Calculated properties

HSE06-D3(BJ)//r2SCAN+rVV10 run on F-terminated α-quartz SiO2(0001) (9.7 F/nm²), etch step (*O)2SiF2 + H(g) → (*O)SiHF2 + *O• (H• breaking the Si-O back bond, from the Si side), lateral cell size: 1.44 nm² (remark: one edge is a state of the slab's back) finished: calculated gap of the thin slab with its surface states (before the step) = 7.75 eV, highest occupied level of the slab (before the step, relative to vacuum) = -10.33 eV, lowest unoccupied level of the slab (before the step, relative to vacuum) = -2.58 eV, calculated gap of the thin slab with its surface states (at the transition state) = 1.58 eV, calculated gap of the thin slab with its surface states (with the products adsorbed) = 3.52 eV